OF2 (Imm2); BSE on r2SCAN; fluorine K-edge XANES linear dichroic signal: 10.88 Mb; energy of the first F K-edge peak below the conduction band minimum (BSE): 8.2 eV
alpha-NF3; BSE on r2SCAN; fluorine K-edge XANES linear dichroic signal: 7.23 Mb; energy of the first F K-edge peak below the conduction band minimum (BSE): 8.6 eV